At the MS1 level, cubic HgPb3S4 (P-43m) shows a ΔHf of -0.22 eV per atom.
According to PET-MAD-S 1.6 (machine-learned potential), TiSi2C3 (Pmm2) has a Voigt–Reuss–Hill shear modulus of 108.0 GPa, a polycrystalline Young's modulus (Hill) of 274.4 GPa, a Poisson's ratio (Voigt–Reuss–Hill average) of 0.271, a longitudinal wave velocity of the polycrystalline aggregate of 9.964 km s⁻¹, a transverse sound velocity vt of the polycrystalline aggregate of 5.588 km s⁻¹ and a Debye characteristic temperature from elastic data of 827.3 K.
According to HSE06, SrCaO4 (C2) (-1.5% biaxial strain in the (001) plane) has a computed minimum vertical band gap of 5.622 eV, an E(ε) − E(0) of 3.281 meV/atom and a mean in-plane stress (negative in compression) of -2.320 GPa.
According to r2SCAN, tetragonal Ba2CaAl (P4mm) has an average DOS within approximately ±0.2 eV of the Fermi level of 1.240 states/eV per atom, a Fermi velocity averaged over the Fermi surface of 2.573 10⁵ m/s, an orientationally averaged unscreened plasma frequency of 2.650 eV, an in-plane Drude plasma frequency of 2.908 eV, a free-carrier plasma energy in the c direction of 2.040 eV and a (ρλ)_avg over directions of 24.34 10⁻¹⁶ Ω m².
At the DD-r²SCANH+SOC level, monoclinic CsScS2 (C2/c) shows a computed minimum vertical band gap of 4.988 eV.
At the HSEsol+SOC level, trigonal La2Zn3 (P-3m1) (using the Sr2Zn3 cell parameters) shows an average DOS within approximately ±0.2 eV of the Fermi level of 0.758 states/eV per atom.
According to PBEsol, trigonal Mn2NiPt9 (P-3m1) (biaxially strained by +2.4% in the (0001) plane, cell otherwise fixed) (remark: without LO-TO splitting) has an ω_max(Γ) of 202 1/cm.
According to rev-vdW-DF2, orthorhombic BaSr3H4As4 (Imm2) has a harmonic mean of the directional hole effective masses of 0.511 mₑ.
At the HISS level, Zr4GeSi (I422) (-3% biaxial strain in the (100) plane) shows an average DOS within approximately ±0.2 eV of the Fermi level of 0.332 states/eV per atom, an E(ε) − E(0) of 33.83 meV/atom and a mean in-plane stress (negative in compression) of -9.841 GPa.
According to PET-OMAD-S (machine-learned potential), tetragonal Ta2NbGe2 (P4/mbm) has a Voigt–Reuss–Hill shear modulus of 89.02 GPa, a polycrystalline Young's modulus (Hill) of 229.9 GPa, an elastic constant C11 of 283.1 GPa, an elastic constant C12 of 143.1 GPa, an elastic constant C13 of 133.8 GPa and an elastic constant C33 of 267.0 GPa.
At the r2SCAN level, orthorhombic In4GaN5 (Imm2) (remark: without LO-TO splitting) shows an ω_max(Γ) of 633 1/cm.
According to r2SCAN, orthorhombic RbKAuBi (Ama2) has a ΔHf of -0.52 eV per atom.
At the r²SCAN+D3(BJ) level, cubic Cd6HfO8 (Fm-3m) shows a harmonic mean of the directional hole effective masses of 0.863 mₑ.
According to HSE06, tetragonal CaCuO2 (P4/mmm) (uniaxial [100] strain of +2%, laterally clamped) has a computed electronic band gap of 0.00 eV. Measurements on unstrained CaCuO2 (P4/mmm) find a band gap of 1.5 eV.
According to r2SCAN, trigonal Mg2ZnSSe2 (P3m1) has a mean atomic volume of 23.9 A^3/atom.
According to PBEsol, cubic ZrPdNiSn (F-43m) has an elastic constant C44 of 64.11 GPa and a Poisson's ratio (Voigt–Reuss–Hill average) of 0.411.